Computed values

Within r²SCAN+rVV10, tris(acetylacetonato)rhodium adsorbed on a full inhibitor layer of aniline (bound by aniline → C6H6N* + ½ H2; 1.9 per nm²), less one molecule per cell, on bare Ru(0001) (1.57 nm² cell) (remark: not checked against measurements) is found to have an adsorption energy of the intact molecule, negative when bound of -1.89 eV.

The reaction O-H* + HfCl4 → O-HfCl3* + HCl at a full inhibitor layer of (tert-butyl)(dimethylamino)dimethylsilane (bound by SiMe2(tBu)(NMe2) + H* → SiC6H15* + C2H7N; 2.1 per nm²), less one molecule per cell, on amorphous SiO2 surface with an OH density of 4.1 nm⁻² (1.45 nm² cell, gas at 10 Pa) was studied in transition-state theory on HSE06-D3(BJ)//r²SCAN+rVV10 (remark: not checked against measurements; one patch of a glass that a learned potential made; the slab has a lower form; with estimated vibrations), where its common logarithm of the net per-site reaction rate in s⁻¹ at 150 °C, competition from other reactions ignored equals 4.2, its common logarithm of the net per-site reaction rate in s⁻¹ at 250 °C, competition from other reactions ignored equals 4.1 and its common logarithm of the net per-site reaction rate in s⁻¹ at 350 °C, competition from other reactions ignored equals 4.0.

The reaction Hf(NMe2)4 → HfC8H24N4(H)* (in which the surface's O-H bond parts, with what it took from the surface in brackets; Hf(NMe2)4 = tetrakis(dimethylamido)hafnium) at a full inhibitor layer of (dimethylamino)dimethyl(3,3,3-trifluoropropyl)silane (bound by SiMe2(C2H4CF3)(NMe2) + H* → SiC5H10F3* + C2H7N; 1.7 per nm²) on amorphous HfO2 with 6.7 OH per nm² (1.19 nm² cell, gas at 10 Pa) was studied in transition-state theory on HSE06-D3(BJ)//r²SCAN+rVV10 (remark: not checked against measurements; one patch of a glass that a learned potential made; with estimated vibrations), where its lg(k/s⁻¹) for the reaction starting from the adsorbed state, 250 °C equals 2.6.

The reaction HfCl4 → HfCl3* + Cl* at a full inhibitor layer of benzoic acid (bound by PhCOOH → C7H5O2* + ½ H2; 2.0 per nm²) on bare W(110) (1.48 nm² cell) was studied in rev-vdW-DF2//r²SCAN+rVV10 (remark: not checked against measurements; the inhibitors move aside, over an unknown barrier), where its E(adsorbed products) − E(separated reactants) equals -0.66 eV.

Within transition-state theory on r²SCAN+rVV10, the reaction [C4H9S]* + GaMe3 → Me* + [C4H9S]GaMe2 (GaMe3 = trimethylgallium) at a full inhibitor layer of butanethiol (bound by BuSH → C4H9S* + ½ H2; 5.6 per nm²), less one molecule per cell, on clean TiN(100) surface (1.78 nm² cell, gas at 10 Pa) (remark: not checked against measurements; from a constrained structure, not a true saddle; in the adsorbed product the ligand only bridges to the surface; the products lie above the transition state; the reference layer relaxed to a lower form; the top may be a constrained point on the way into the layer; with estimated vibrations) is found to have a log10(k_rev/s⁻¹) at 250 °C of 8.9.

Tricarbonyl(trimethylenemethane)ruthenium adsorbed on a full inhibitor layer of thiophene (bound by thiophene → C4H3S* + ½ H2; 4.7 per nm²), less one molecule per cell, on bare Cu(111) (1.48 nm² cell, gas at 10 Pa) was studied in transition-state theory on r²SCAN+rVV10 (remark: not checked against measurements; the inhibitors move aside, over an unknown barrier; with estimated vibrations), where its log10(θ) at adsorption-desorption equilibrium for the intact molecule, 250 °C, reactions ignored equals -9.2.